r²SCAN predicts that a Ga atom (bonded to 4 O; 2.66 Å from the defect) at interstitial H (charge -1; as H on metal; nearest metals Zn at 1.7 Å, Zn at 1.9 Å, In at 2.2 Å, Ga at 2.7 Å and Ga at 3.1 Å) in a-InGaZnO₄ obtained at a quenching rate of 3 K ps⁻¹ (remark: such values missed their lab check; a learned potential made the glass; usually not the lowest form at this charge; includes a lasting rearrangement of the glass) has a C_Q (e²qQ/h) of ⁷¹Ga of 12.4 MHz and a quadrupolar asymmetry parameter η_Q of 0.56.
PBEsol Born charges predicts that the cell's unreacted N-H bonds (14, held in place) around the step N-H* + SiMe3(NMe2) → N-SiMe3* + HNMe2 on NH₂-functionalized (101) face of α-cristobalite SiO₂ (4.9 groups/nm²) (cell covering 1.6 square nanometres) (remark: not checked against measurements; one of several forms of this termination; rough, from few k-points) has an integrated molar absorption coefficient summed over their IR stretching bands (before the step, field normal to the surface) of 68 km/mol.